DFT results

the gas-phase reaction HfCp2F2 → HfCp2F + F was studied in PBE0-D3(BJ), where its Hf-L bond length in the reactant (L = leaving ligand, bound through F) equals 1.930 Å, its total Wiberg-Mayer bond order to the leaving ligand equals 0.78, its k_rel (relaxed force constant) of the bond undergoing dissociation equals 340 N/m, its Bader charge of the leaving ligand in the reactant equals -0.74 e and its D_e (frozen fragment geometries) equals 633 kJ mol⁻¹.